First-principles data

At the r²SCAN+rVV10 level, the F2 adsorption complex on fully NH-terminated TiN(111), the NH sitting in the following N layer positions (coverage 1.08 per nm², reacted: split into 2 × F (on Ti), 1 F-F bond opened) (remark: an idealized termination) shows a net Bader charge on the adsorbate's original atoms of -1.40 e and a work function change on adsorption of 1.61 eV.